Calculated properties

a-SiO₂ (4.1 OH/nm²), reaction O-[C5H15N2Si]* + Ru(EtCp)2 → O-Ru(EtCp)* + [C5H15N2Si]EtCp (Ru(EtCp)2 = bis(ethylcyclopentadienyl)ruthenium) at a full inhibitor layer of tris(dimethylamino)(methyl)silane (bound by SiMe(NMe2)3 + H* → SiC5H15N2* + C2H7N; 1.4 per nm²), 1.45 nm² supercell, gas pressure 10 Pa by transition-state theory on ωB97M-V//r2SCAN+rVV10 (remark: not checked against measurements; from a constrained structure, not a true saddle; one patch of a glass that a learned potential made; the slab has a lower form; with estimated vibrations) => log10[k(250 °C)/s⁻¹] for the adsorbed precursor state reacting -37.8